Calculated properties

With PBEsol, we obtain for monoclinic (P21/c) HfO2 with Ba on 3.12% of the cation sites and compensating vacancies on 1.56% of the O sites (clamped to the polar phase's (111) plane at 0% biaxial strain, in its own lowest orientation, one quasi-random Hf31BaO63 cell) (remark: not checked against measurements; the monoclinic phase is strongly distorted) a smallest pseudocubic lattice constant of 5.075 angstrom, a median of the three pseudocubic lattice parameters of 5.158 angstrom and a longest pseudocubic lattice parameter of 5.409 angstrom.

With PBEsol, we obtain for P21/c-phase ZrO2 with 12.5% of cation sites Al, 6.25% of cation sites Si and 3.12% of O sites vacant to compensate charge (no applied stress, one SQS realization with cell contents Zr26Al4Si2O62) (remark: not checked against measurements) a smallest pseudocubic lattice constant of 5.090 angstrom, a median of the three pseudocubic lattice parameters of 5.103 angstrom and a longest pseudocubic lattice parameter of 5.277 angstrom.

Calculations on Ce-doped t-Hf0.5Zr0.5O2 (P42/nmc, 12.5% Ce on cation sites) (in-plane lattice fixed to the polar phase's (001) plane at 0% biaxial strain, most stable orientation of this phase, one Hf14Zr14Ce4O64 special quasirandom structure) with r²SCAN+rVV10 (remark: not checked against measurements) yield a smallest pseudocubic lattice constant of 5.093 angstrom, a median of the three pseudocubic lattice parameters of 5.108 angstrom and a longest pseudocubic lattice parameter of 5.289 angstrom.

Calculations on monoclinic (P21/c) Hf0.5Zr0.5O2 with Be on 3.12% of the cation sites and compensating vacancies on 1.56% of the O sites (clamped to the polar phase's (001) plane at +2% biaxial strain, in its own lowest orientation, one quasi-random Zr16Hf15BeO63 cell) with LDA (remark: not checked against measurements) yield a smallest pseudocubic lattice constant of 5.081 angstrom, a median of the three pseudocubic lattice parameters of 5.095 angstrom and a longest pseudocubic lattice parameter of 5.294 angstrom.

Calculations on P42/nmc tetragonal ZrO2, Y on 12.5% of cation sites, compensating O vacancies on 3.12% of O sites (no applied stress, one SQS realization with cell contents Zr28Y4O62) with LDA yield a smallest pseudocubic lattice constant of 5.066 angstrom, a median of the three pseudocubic lattice parameters of 5.070 angstrom and a longest pseudocubic lattice parameter of 5.087 angstrom.

Calculations on polar orthorhombic (Pca21) ZrO2 with Sc on 6.25% of the cation sites and compensating vacancies on 1.56% of the O sites (clamped to the polar phase's (001) plane at +3% biaxial strain, in its own lowest orientation, one quasi-random Zr30Sc2O63 cell) with r²SCAN+rVV10 (remark: not checked against measurements) yield a smallest pseudocubic lattice constant of 4.970 angstrom, a median of the three pseudocubic lattice parameters of 5.212 angstrom and a longest pseudocubic lattice parameter of 5.418 angstrom.

Calculations on polar orthorhombic (Pca21) Hf0.5Zr0.5O2 with Ge on 6.25% of the cation sites (in-plane lattice fixed to the polar phase's (111) plane at +2% biaxial strain, most stable orientation of this phase, one Hf15Zr15Ge2O64 special quasirandom structure) with r2SCAN (remark: not checked against measurements) yield a smallest pseudocubic lattice constant of 5.066 angstrom, a median of the three pseudocubic lattice parameters of 5.085 angstrom and a longest pseudocubic lattice parameter of 5.354 angstrom.

With HSE06, we obtain for tetragonal (P42/nmc) ZrO2 with Y on 3.12% of the cation sites, Sc on 3.12% of the cation sites and compensating vacancies on 1.56% of the O sites (stress-free, one quasi-random Zr30YScO63 cell) (remark: not checked against measurements) a smallest pseudocubic lattice constant of 5.083 angstrom, a median of the three pseudocubic lattice parameters of 5.083 angstrom and a longest pseudocubic lattice parameter of 5.184 angstrom.